Calculated properties

Q: What does PBE+SOC give for the (001) rock-salt HfC surface in Fm-3m, No. 225 (14.0 Å thin film)?
A: The density of states within about 0.2 eV of the Fermi energy is 0.146 states/eV per atom.

Q: What does PW91 give for CoNiGeSi in Pmn21?
A: The density of states within about 0.2 eV of the Fermi energy is 0.388 states/eV per atom.

Task: estimate the DFT (PBE) result for a slab cut parallel to the (10-10) plane of Pb1 Pt1 (about 11 Å thick, with antimony in place of the outermost lead) (remark: doubtful: the k-mesh, or the interpolation on it, may be too coarse).
Answer: density of states within about 0.2 eV of the Fermi energy 0.525 states/eV per atom

Task: estimate the DFT (PBEsol) result for the (110) half-Heusler NiZnSb surface (8.3 Å thin film) (remark: doubtful).
Answer: density of states within about 0.2 eV of the Fermi energy 0.531 states/eV per atom

Q: What does DFT (PBEsol) give for the (100) ordered PtGe$_{0.5}$Si$_{0.5}$ surface in Pmma, No. 51 (4.9 Å thin film) (remark: doubtful)?
A: The density of states within about 0.2 eV of the Fermi energy is 0.172 states/eV per atom.

Task: estimate the DFT (PBE) result for the (110) In1 Na1 surface in Pm-3m, No. 221 (13.4 Å thin film).
Answer: density of states within about 0.2 eV of the Fermi energy 0.526 states/eV per atom

Task: estimate the DFT (PBEsol) result for dhcp Au.
Answer: density of states within about 0.2 eV of the Fermi energy 0.293 states/eV per atom and Fermi velocity averaged over the Fermi surface 13.01 10⁵ m/s

Q: What does DFT (PBEsol) give for the (11-20) Hf1 Mo1 N2 surface in P-6m2, No. 187 (5.5 Å thin film)?
A: The density of states within about 0.2 eV of the Fermi energy is 0.258 states/eV per atom.

Q: What does DFT (PBE) give for the (110) surface of TiNbGe4 in F222 (6.5 Å film)?
A: The density of states within about 0.2 eV of the Fermi energy is 0.515 states/eV per atom.

Q: What does DFT (PBE) give for the (010) Hf1 Si4 V1 surface in Amm2, No. 38 (7.1 Å thin film)?
A: The density of states within about 0.2 eV of the Fermi energy is 0.417 states/eV per atom.

Q: What does DFT (PBEsol) give for the (100) surface of NbNiAl2 in I-4m2 (3.8 Å film) (remark: doubtful)?
A: The density of states within about 0.2 eV of the Fermi energy is 0.604 states/eV per atom.

Task: estimate the DFT (PBE) result for the (001) C49 TiSi$_{2}$ surface (8.9 Å thin film).
Answer: density of states within about 0.2 eV of the Fermi energy 0.363 states/eV per atom

Q: What does vdW-DF-cx give for C1 Nb1 Ta1 Te1 in Imm2, No. 44 (remark: doubtful)?
A: The density of states within about 0.2 eV of the Fermi energy is 0.256 states/eV per atom.

Q: What does DFT (PBE) give for Mo1 P1 Zr1 in P-62m, No. 189 (remark: doubtful)?
A: The density of states within about 0.2 eV of the Fermi energy is 0.389 states/eV per atom.

Task: estimate the PBE+D3(BJ) result for Al4 Li5 in P-3m1, No. 164.
Answer: density of states within about 0.2 eV of the Fermi energy 0.146 states/eV per atom

Q: What does DFT (PBE) give for ordered Zr$_{0.5}$Ti$_{0.5}$Ge in Amm2, No. 38?
A: The density of states within about 0.2 eV of the Fermi energy is 0.459 states/eV per atom and the Fermi velocity averaged over the Fermi surface is 3.658 10⁵ m/s.

Q: What does DFT-LDA give for the (001) surface of Cu2Sb-type MnAlGe in P4/nmm (17.5 Å film)?
A: The density of states within about 0.2 eV of the Fermi energy is 0.693 states/eV per atom, the spin polarization around the Fermi energy is -38.61 % and the largest single-site spin moment (m$_{max}$) is 1.820 μ_B.

Q: What does DFT-LDA give for a free-standing 2D crystal of Fe1 Mn2 O6 in Cmce, No. 64 (1-layer-thick film) (remark: not the ground state)?
A: The density of states within about 0.2 eV of the Fermi energy is 0.681 states/eV per atom, the spin polarization around the Fermi energy is -99.59 % and the largest single-site spin moment (m$_{max}$) is 2.719 μ_B.

Q: What does DFT (PBEsol) give for the (110) Re2 Ta1 surface in I4/mmm, No. 139 (4.5 Å thin film)?
A: The density of states within about 0.2 eV of the Fermi energy is 0.821 states/eV per atom.

Q: What does r2SCAN meta-GGA give for AlB2 in P6/mmm?
A: The density of states within about 0.2 eV of the Fermi energy is 0.117 states/eV per atom.

Q: What does MS2 give for the (100) Au3 Bi1 surface in Pmmn, No. 59 (7.0 Å thin film)?
A: The density of states within about 0.2 eV of the Fermi energy is 0.433 states/eV per atom.

Task: estimate the r2SCAN+rVV10 result for the (111) P1 Ru2 surface in Fm-3m, No. 225 (6.3 Å thin film).
Answer: density of states within about 0.2 eV of the Fermi energy 1.341 states/eV per atom

Q: What does DFT (PBEsol) give for the (010) Co4 Rh1 surface in Immm, No. 71 (3.5 Å thin film)?
A: The density of states within about 0.2 eV of the Fermi energy is 1.403 states/eV per atom, the spin polarization around the Fermi energy is -53.84 % and the largest single-site spin moment (m$_{max}$) is 1.838 μ_B.

Q: What does DFT (PBE) give for the (11-20) C1 Si1 Sn2 surface in R3m, No. 160 (7.7 Å thin film)?
A: The density of states within about 0.2 eV of the Fermi energy is 0.328 states/eV per atom.